DFT results

Formula  System  Theory  Remark  Result
Si  (Te(Si)–O(i)) defect complex, q = 0  r²SCAN  such values missed their lab check; one k-point can split like atoms by about 0.3 eV; the frozen core may make Si's shifts 10 to 20% too large  Si 2p XPS binding energy shift from the pristine host (initial-state approximation, one atom 1.5 Å away from the defect center) 1.11 eV; initial-state Si 2p core-level binding-energy shift relative to the perfect crystal, averaged over 3 atoms 3.0 Å from the defect center 0.44 eV; Si 2p XPS binding energy shift from the pristine host (initial-state approximation, one atom 3.3 Å away from the defect center) 0.09 eV; Si 2p XPS binding energy shift from the pristine host (initial-state approximation, one atom 3.4 Å away from the defect center) 0.09 eV; Si 2p XPS binding energy shift from the pristine host (initial-state approximation, one atom 3.6 Å away from the defect center) 0.14 eV; silicon 2p initial-state chemical shift in binding energy, referenced to the perfect lattice and averaged over the 2 atoms in the lower-valued of 2 distinct sets lying 3.8 Å from the centre of the defect -0.11 eV
beta-Si3N4  V(N), charge state +1, at the N site with 3 Si neighbors at 1.73 Å  r²SCAN  such values missed their lab check; the frozen core may make Si's shifts 10 to 20% too large  initial-state Si 2p core-level binding-energy shift relative to the perfect crystal, averaged over 3 atoms 1.7 Å from the defect center 1.12 eV; initial-state Si 2p core-level binding-energy shift relative to the perfect crystal, averaged over 2 atoms 3.4 Å from the defect center 0.47 eV
alpha-quartz SiO2  (C(O)–N(O)) defect complex, q = +1  r²SCAN  such values missed their lab check; the frozen core may make Si's shifts 10 to 20% too large  Si 2p XPS binding energy shift from the pristine host (initial-state approximation, one atom 1.9 Å away from the defect center) 1.10 eV; Si 2p XPS binding energy shift from the pristine host (initial-state approximation, one atom 2.0 Å away from the defect center) 1.06 eV; Si 2p XPS binding energy shift from the pristine host (initial-state approximation, one atom 2.6 Å away from the defect center) 1.31 eV; Si 2p XPS binding energy shift from the pristine host (initial-state approximation, one atom 3.0 Å away from the defect center) 1.62 eV
4H-SiC  (As(Si)–O(i)) defect complex, polytype 4H, defect charge -1, Si position with 4-fold C coordination at 1.88-1.89 Å  r²SCAN  such values missed their lab check  initial-state Si 2p core-level binding-energy shift relative to the perfect crystal, averaged over 2 atoms 4.4 Å from the defect center -0.62 eV; C 1s XPS binding energy shift from the pristine host (initial-state approximation, one atom 4.9 Å away from the defect center) -0.64 eV